Compound  Space group  System  Functional  Inter-chain binding energy per unit length in HSE06 with the TS-vdW correction [meV/Å]
TeBr  No. 12  scheme: MBD-FI, parts: chains  HSE06+TS  137